Simulation summary

formula & case & functional & remark & result \\
\hline
gas-phase reaction CF2CCHC(CF2)OH → CF2CCHC(CF2)O + H & - & CCSD(T)//PBE0-D3(BJ) & - & reaction enthalpy ΔrH at T = 298 K 346.6 kJ mol⁻¹ \\
the gas-phase reaction WCp2H2 + HF → WCp2HF + H2 & - & r2SCAN-D4//PBE0-D3(BJ) & - & reaction enthalpy ΔHr at T = 298 K -28.7 kJ mol⁻¹ \\
the gas-phase protolysis ScCl3 + HN(CH3)2 → Sc(N(CH3)2)Cl2 + HCl & - & r2SCAN-D4//ωB97X-D3(BJ) & the same calculation in ωB97M-V missed its lab check on transition metals' reaction enthalpies & enthalpy change of the reaction at 298 K 78.3 kJ mol⁻¹ \\
gas-phase H2O activation by Ni(CO)3 through oxidative addition to yield NiH(OH)(CO)3 & - & ωB97M-V//ωB97X-D3(BJ) & this method missed its lab check on transition metals' reaction enthalpies & enthalpy change of the reaction at 298 K 128.0 kJ mol⁻¹; ΔrG(100 °C, 1 bar) 175.0 kJ mol⁻¹; ΔrG(200 °C, 1 bar) 188.0 kJ mol⁻¹; ΔrG(300 °C, 1 bar) 200.8 kJ mol⁻¹; ΔrG(400 °C, 1 bar) 213.5 kJ mol⁻¹ \\
gas-phase reaction CH3CCC(CH3)O → CH3C(O)CCCH2 + H & - & r2SCAN+rVV10//PBE0-D3(BJ) & not checked against measurements & reaction enthalpy ΔrH at T = 298 K 345.7 kJ mol⁻¹ \\
gas-phase reaction In(iPr-fmd)3 + HF → InF(iPr-fmd)2 + HiPr-fmd & iPr-fmd: N,N'-diisopropylformamidinato & PBE0-D3(BJ) & not checked against measurements & reaction enthalpy ΔHr at T = 298 K 6.0 kJ mol⁻¹; ΔS(298 K, 1 bar) for the reaction 95 J/(mol K) \\
the gas-phase reaction CoCp(CO) + SiH(OSiH3)3 → CoH(Si(OSiH3)3)Cp(CO) & second reactant: a molecular model of a hydride; surface modeled: silica & PBE0-D3(BJ)//ωB97X-D3(BJ) & not checked against measurements; the bond is only partly broken in the product & enthalpy change of the reaction at 298 K -83.0 kJ mol⁻¹ \\
gas-phase reaction CH3CH2CH2N(CH3)CH3 → CH3N(CH2)CH3 + C2H5 & - & ωB97M-V//PBE0-D3(BJ) in PySCF & not checked against measurements & reaction enthalpy ΔrH at T = 298 K 332.1 kJ mol⁻¹ \\
the gas-phase silylation Pt(MeCp)(CH3)3 + SiH2Cl2 → Pt(SiHCl2)(MeCp)(CH3)2 + CH4 & - & ωB97M-V//ωB97X-D3(BJ) & not checked against measurements & enthalpy change of the reaction at 298 K -156.8 kJ mol⁻¹; ΔrG(100 °C, 1 bar) -140.4 kJ mol⁻¹; ΔrG(200 °C, 1 bar) -135.8 kJ mol⁻¹; ΔrG(300 °C, 1 bar) -131.1 kJ mol⁻¹; ΔrG(400 °C, 1 bar) -126.3 kJ mol⁻¹ \\
gas-phase conversion of Al(C2H5)3 to Al(C2H5)2(CH3O) via protonolysis by CH3OH with release of C2H6 & - & PW6B95-D3(BJ)//ωB97X-D3(BJ) & - & enthalpy change of the reaction at 298 K -155.3 kJ mol⁻¹ \\
the gas-phase reaction Mo(N(CH3)2)4 + SiH3NHSiH3 → Mo(N(SiH3)2)(N(CH3)2)3 + HN(CH3)2 & second reactant: a molecular model of an imide bridge; surface modeled: silicon nitride & ωB97M-V//ωB97X-D3(BJ) & not checked against measurements & enthalpy change of the reaction at 298 K -5.9 kJ mol⁻¹; ΔrG(100 °C, 1 bar) -8.7 kJ mol⁻¹; ΔrG(200 °C, 1 bar) -9.6 kJ mol⁻¹; ΔrG(300 °C, 1 bar) -10.4 kJ mol⁻¹; ΔrG(400 °C, 1 bar) -11.3 kJ mol⁻¹ \\
gas-phase conversion of MoO2Br2 to MoO2BrI via protonolysis by HI with release of HBr & - & CCSD(T)//ωB97X-D3(BJ) & the same calculation in ωB97M-V missed its lab check on transition metals' reaction enthalpies & enthalpy change of the reaction at 298 K 0.6 kJ mol⁻¹ \\
gas-phase reaction TeH(OMe) → TeH2 + HCHO & - & ωB97M(2)//PBE0-D3(BJ) & not checked against measurements & reaction enthalpy ΔHr at T = 298 K 22.8 kJ mol⁻¹ \\
gas-phase reaction CH2CCO → CH2C + CO & - & PBE0-D3(BJ) & not checked against measurements & reaction enthalpy ΔrH at T = 298 K 226.8 kJ mol⁻¹; reaction entropy change, ΔSr, at 298 K and 1 bar 147 J/(mol K) \\
gas-phase reaction ZnCl(OEt) → ZnCl(OH) + C2H4 & - & PBE0-D3(BJ) & not checked against measurements & reaction enthalpy ΔHr at T = 298 K 63.1 kJ mol⁻¹; ΔS(298 K, 1 bar) for the reaction 144 J/(mol K) \\
the gas-phase ligand exchange ZrF4 + Al(CH3)2Cl → ZrClF3 + Al(CH3)2F & - & PBE0-D3(BJ)//ωB97X-D3(BJ) & not checked against measurements & enthalpy change of the reaction at 298 K 1.1 kJ mol⁻¹ \\